First-principles data

| Formula | System | Theory | Remark | Result |
|---|---|---|---|---|
| hydroxylated m-HfO2(-111) surface (OH coverage: 2.3 nm⁻² terminal, 2.3 nm⁻² bridging) | band of the bend of OH bonded to Hf (one mode per cell) at the reacting site after the step (O)2HfCl2* + H2O → (O)2HfCl(OH)* + HCl (earlier: HfCl4 binds at O-H and loses Cl as HCl, then the grafted group loses Cl as HCl to another O-H), in-plane cell area of 1.3 nm² | PBEsol | not checked against measurements; the product may have lower forms; rough, from few k-points | IIR per cell (in-plane, x + y) 100 km/mol |
| otherwise H-terminated Si(110) | band of the bend of SiH bonded to three Si (mixed with the bend of SiH bonded to Ge and two Si; 2 modes per cell) at the reacting site after the step SiH2Cl2(g) → SiHCl2* + H* (at two bonded surface atoms (bare Ge and bare Ge)), in-plane cell area of 1.3 nm² | rev-vdW-DF2 | not checked against measurements; the product may have lower forms | integrated IR absorption intensity per cell, polarised along the surface normal 0.4 km/mol |
| bare β-Si3N4(0001) | band of the antisymmetric C-H stretch of CH3 bonded to N (the higher in wavenumber of 2 such; 4 modes per cell) at the reacting site after the step Hf(NEtMe)4 → Hf(NEtMe)3* + NEtMe*, 1.5 nm² cell | PBEsol | not checked against measurements; the product may have lower forms; rough, from few k-points | IIR per cell (in-plane, x + y) 130 km/mol |
| α-cristobalite SiO2(101) with a single-silanol density of 4.9 nm⁻² | band of the O-H stretch of OH bonded to Si (one mode per cell) at the reacting site after the step O-H* + MoOCl4 → O-MoOCl3* + HCl, in-plane cell area of 1.6 nm² | PBEsol | not checked against measurements; the product may have lower forms; rough, from few k-points | IIR per cell (in-plane, x + y) 170 km/mol |